Task: estimate the harmonic transition-state theory on RPBE//rev-vdW-DF2 result for the Si₃H₈* → SiH₃SiH₂* + SiH₃* step on Si-terminated NiSi₂(111) already holding 1.7 PF₃* per nm² (supercell area of 1.15 nm²) (remark: only an estimate, as no saddle converged; the reactant is unbound in this method, so this means little).
Answer: 200 °C forward rate constant, log10(k/s⁻¹) 1.0, 300 °C forward rate constant, log10(k/s⁻¹) 2.9 and 400 °C forward rate constant, log10(k/s⁻¹) 4.2

Q: What does DFT-HSE06 give for an indium–oxygen divacancy (V(In)–V(O)) in bixbyite In₂O₃ (6-coordinate In site, mean In–O bond length 2.19 Å, spin-only moments 2 μB (charge +3) and 1 μB (charge +2)) (remark: the same atoms are lower as another defect; from an extrapolated curve; such barriers missed their lab check, and real ones can be far lower)?
A: The classical thermal barrier for electron capture from the 1D configuration-coordinate model, starting charge state +3 is 0.32 eV.

Q: What does ωB97M-V/SMD//B3LYP-D4 give for the second intermediate in the aqueous cleavage of the Ge-Ge bond of Ge(OH)2-Ge on an edge of a ten-atom cage cut from germanium and capped with H, as on a (100) face (a cluster model of germanium) by OH⁻ (3 further explicit waters, etchant at 1 mol/L, associative path; at this point: with the bond broken and a new group on the center)?
A: The central Ge atomic charge (IAO) is 1.36 e and the IAO atomic charge on the departing Ge atom is -0.39 e.

Task: estimate the DD-r2SCAN result for a Sr-on-Zr substitution (Sr(Zr)) in m-ZrO₂ (net spin moment: 2 μB for charge +2, 1 μB for charge +1, metastable defect configuration for charge +1) (remark: the same atoms are lower as another defect; the host also self-traps holes; from an extrapolated curve; such barriers missed their lab check, and real ones can be far lower).
Answer: classical barrier for hole capture at charge state +1 (configuration-coordinate diagram) 0.03 eV and Marcus hole-capture barrier, q = +1 0.05 eV

Q: What does RPBE on rescaled rev-vdW-DF2 geometries give for outward diffusion of O at the Ni/Si-terminated NiSi(010) surface (axes b < a < c, the most weakly bound atom of an adsorbed layer of 5.2 O atoms/nm² (3 per cell), with the others left on the surface, from its most stable site up to 2.15 Å deep to that on the surface) (remark: not checked against measurements; a whole plane shifted sideways, so it may depend on the slab's size; metastable, as a structure with a displaced host atom lies lower; a lower route may have been missed)?
A: The overall activation energy (no ZPE) is 0.33 eV.

Q: What does r2SCAN+rVV10//rev-vdW-DF2 give for SiCl₂N(C(CH₃)(NCH₃))(CH₃)* → SiClN(C(CH₃)(NCH₃))(CH₃)* + Cl* on the Co/Si-terminated CoSi₂(110) surface (remark: the same calculation in rev-vdW-DF2 missed its lab check)?
A: The forward barrier E_a,fwd, referenced to the adsorbed reactant is 0.47 eV.

Q: What does harmonic transition-state theory on rev-vdW-DF2 give for the reaction Ir(cyclo[CCH2CH2CHCHCH2CH2CH])(Cp)* → Ir(Cp)* + cyclo[CCH2CH2CHCHCH2CH2CH]* on Ir(100) (remark: this method missed its lab check on barriers; the saddle is mainly another motion than the bond's breaking; further bonds break past the saddle)?
A: The log10 k_b (s⁻¹ per site, unit coverages) at 300 °C is 1.0.

Task: estimate the DFT-r2SCAN result for self-trapped holes (a peroxide at charge +2) in amorphous Ga-Zn oxide (Ga:Zn = 1:1) (on atoms within a few Å of an O site at the top of the valence band, originally bonded to Ga at 1.85 Å, Zn at 1.92 Å, Zn at 2.04 Å, Fermi level at the conduction band minimum, against the perfect film) (remark: a learned potential made the glass; not checked against measurements, and a related check on crystals missed; a single hole may be bound too weakly; one site in one model; a lower form of another sort isn't counted; the holes would rather be in the valence band).
Answer: energy of formation for charge state +1 1.98 eV

Q: What does r2SCAN+rVV10 give for SiHCl3 adsorbed on GaN(0001), with NH2 on three in four of the top Ga atoms and NH3 on the rest (coverage 0.95 per nm², intact) (remark: the slab has an unscreened polarization field)?
A: The shortest nonbonded Cl···H distance between adsorbate Cl and surface H is 2.96 Å, the largest Si-Cl bond length change, adsorbed minus free molecule is 0.006 Å and the largest Si-H bond length change, adsorbed minus free molecule is 0.000 Å.

Q: What does rev-vdW-DF2//r2SCAN+rVV10 give for the reaction GeH3(g) + H* → GeH4(g) (abstraction by a radical) at a surface Ge atom next to Si on H-saturated Si(001)-(2×1) surface (cell area 2.36 nm²) (remark: not checked against measurements)?
A: The initial-state adsorption energy ΔE_ads (negative if energetically favourable) is -0.23 eV, the E(separated products) − E(separated reactants) is -0.58 eV, the E(adsorbed products before desorption) − E(separated reactants) is -0.77 eV and the energy cost of releasing the product molecule from the surface into the gas phase is 0.18 eV.

Task: estimate the HSE06 on r2SCAN geometries result for an O atom (bonded to 3 In and 1 Ga at 1.94 to 2.21 Å) in amorphous indium gallium zinc oxide with an atomic ratio of In:Ga:Zn = 10:1:1 (pristine, quenched model 6) (remark: such values missed their lab check; a learned potential made the glass).
Answer: oxygen-17 quadrupolar coupling C_Q -2.10 MHz

Q: What does r2SCAN+rVV10 give for the reaction AsH3(g) + Cl* → AsH2* + HCl(g) (exchange with a surface group; the molecule's H atom bonds to the surface group's Cl atom, and the rest of the molecule stays on the surface) at a surface In atom on otherwise adsorbate-free InP(110) surface (neighbouring P site occupied by H, cell area 1.47 nm²) (remark: the saddle may be that of another motion)?
A: The ΔE_ZPE of the intrinsic activation barrier (adsorbed state → TS) is -0.04 eV and the ΔZPE of the transition state relative to the separated reactants is 0.02 eV.